{"formula": "AlTi3C2 MAX phase", "case": "point defect O_C, 1 in every 16 substituted", "xc": "LDA", "remark": "doubtful: it includes the strain energy of another functional's geometry", "energy of substitution [eV]": -4.49}
{"formula": "WO3", "sg": "P212121", "case": "point defect Ta_W, 1 in every 8 substituted", "xc": "PET-OMAD-S (machine-learned potential)", "energy of substitution [eV]": -1.04}
{"formula": "Al9MoNbTa", "sg": "Fmm2", "case": "point defect Ge_Al (next to 8 Al, 2 Nb and 2 Ta), 1 in every 27 substituted", "xc": "PBEsol", "energy of substitution [eV]": 0.71}
{"formula": "MnLiPO5", "sg": "P-1", "case": "point defect Ge_P, 1 in every 4 substituted", "xc": "r²SCAN", "energy of substitution [eV]": 4.25}
{"formula": "HgCd2Mg3S6", "sg": "Cm", "case": "point defect Cu_Cd (site 2 of 2), 1 in every 6 substituted", "xc": "PET-OMat-S+D3(BJ) (machine-learned potential)", "energy of substitution [eV]": 1.43}
{"formula": "ordered Hg0.5Zn0.5Se0.25Te0.75", "sg": "Pm", "case": "point defect P_Se (site 1 of 2), 1 in every 4 substituted", "xc": "PBEsol", "energy of substitution [eV]": 0.96}
{"formula": "LaBaO", "sg": "P4/nmm", "case": "point defect C_O, 1 in every 8 substituted", "xc": "r2SCAN+rVV10", "energy of substitution [eV]": 6.02}
{"formula": "1T-SiTe2", "sg": "P-3m1", "case": "point defect Na_Si, 1 in every 9 substituted", "xc": "HSE06", "remark": "doubtful: it includes the strain energy of another functional's geometry", "energy of substitution [eV]": 0.16}
{"formula": "Sr2CdAsSb", "sg": "Cmc21", "case": "Si substituting for Sb, 1 in 6", "xc": "LAK", "remark": "doubtful: it includes the strain energy of another functional's geometry", "energy of substitution [eV]": 2.20}
{"formula": "MnYBaS4", "sg": "P21/m", "case": "point defect Ca_Ba, 1 in every 4 substituted", "xc": "PBEsol", "energy of substitution [eV]": 0.75}
{"formula": "Ni2Ti3Si4", "sg": "C2/m", "case": "point defect Ag_Ni, 1 in every 8 substituted", "xc": "PET-OMat-S (machine-learned potential)", "energy of substitution [eV]": 2.26}
{"formula": "chalcopyrite ZnGeAs2", "case": "point defect Ta_Ge, 1 in every 8 substituted", "xc": "PBEsol", "energy of substitution [eV]": 1.45}
{"formula": "Ti4Bi2O11", "sg": "P-1", "case": "point defect P_O (site 5 of 6), 1 in every 22 substituted", "xc": "mBEEF", "remark": "doubtful: it includes the strain energy of another functional's geometry", "energy of substitution [eV]": 7.05}
{"formula": "InPd", "sg": "Pm-3m", "case": "point defect As_In, 1 in every 16 substituted", "xc": "HSE06", "remark": "doubtful", "energy of substitution [eV]": 0.98}
{"formula": "Fe2Si", "sg": "P-3m1", "case": "point defect Os_Fe (next to 8 Fe), 1 in every 24 substituted", "xc": "PBEsol", "energy of substitution [eV]": 1.82}
{"formula": "Cs4CdZnPb2", "sg": "C2/m", "case": "Al substituting for Zn, 1 in 4", "xc": "r²SCAN", "energy of substitution [eV]": 0.56}
{"formula": "V3Te", "sg": "Pm-3n", "case": "point defect Cr_V, 1 in every 24 substituted", "xc": "r²SCAN", "energy of substitution [eV]": 0.99}
{"formula": "ordered Hg0.25Zn0.75S0.75Te0.25", "sg": "P3m1", "case": "point defect P_S (next to 3 Hg and 1 Zn), 1 in every 12 substituted", "xc": "PBEsol", "energy of substitution [eV]": 1.04}
{"formula": "AlCu2BSe4", "sg": "I-4", "case": "point defect Ge_B, 1 in every 4 substituted", "xc": "PET-OMat-S (machine-learned potential)", "energy of substitution [eV]": 0.30}
{"formula": "CuBC4N4", "sg": "P-43m", "case": "point defect Br_N, 1 in every 16 substituted", "xc": "PET-OMat-S (machine-learned potential)", "energy of substitution [eV]": 3.34}
{"formula": "tetragonal CdCu2GeSe4", "case": "point defect Rh_Ge, 1 in every 4 substituted", "xc": "HSE06", "remark": "doubtful: it includes the strain energy of another functional's geometry", "energy of substitution [eV]": 1.76}
{"formula": "La8Ge3Se5", "sg": "R-3m", "case": "P substituting for Se (site 1 of 3), 1 in 10", "xc": "r²SCAN", "energy of substitution [eV]": 0.98}
{"formula": "AlSc6Mg5", "sg": "Cmmm", "case": "point defect Zn_Mg (next to 6 Mg and 8 Sc), 1 in every 15 substituted", "xc": "PBEsol", "energy of substitution [eV]": -0.50}
{"formula": "VRh", "sg": "P4/mmm", "case": "Nb substituting for Rh, 1 in 16", "xc": "HSE06", "energy of substitution [eV]": 0.49}
{"formula": "W3VS7Te", "sg": "P3m1", "case": "Ga substituting for W (site 1 of 3), 1 in 12", "xc": "rVV10", "energy of substitution [eV]": 3.96}
{"formula": "W3TaS5Se3", "sg": "P3m1", "case": "point defect Nb_W (site 1 of 3), 1 in every 9 substituted", "xc": "MACE-MPA-0 (machine-learned potential)", "remark": "doubtful: it includes the strain energy of another functional's geometry", "energy of substitution [eV]": -0.84}
{"formula": "ordered Hf2Ge0.5Si0.5", "sg": "P4/mcc", "case": "point defect Ti_Hf, 1 in every 16 substituted", "xc": "r²SCAN", "energy of substitution [eV]": 0.29}
{"formula": "SnIrNb6", "sg": "Pm-3", "case": "point defect Pb_Sn, 1 in every 4 substituted", "xc": "r²SCAN", "energy of substitution [eV]": 1.13}
{"formula": "Rh7Mg4As6", "sg": "Im-3m", "case": "point defect Cu_Mg, 1 in every 8 substituted", "xc": "optB88-vdW", "remark": "doubtful: it includes the strain energy of another functional's geometry", "energy of substitution [eV]": 1.88}
{"formula": "CrLaOSe2", "sg": "C2/m", "case": "point defect Sn_Cr (12-fold site), 1 in every 6 substituted", "xc": "MS-PBEl", "remark": "doubtful: it includes the strain energy of another functional's geometry", "energy of substitution [eV]": 1.98}
{"formula": "alpha-GeSe", "sg": "Pnma", "case": "C substituting for Se, 1 in 16", "xc": "rVV10", "energy of substitution [eV]": 3.85}
{"formula": "SrRuO3", "sg": "I4/mcm", "case": "Hf substituting for Sr, 1 in 8", "xc": "HSE06", "remark": "doubtful: it includes the strain energy of another functional's geometry", "energy of substitution [eV]": -1.15}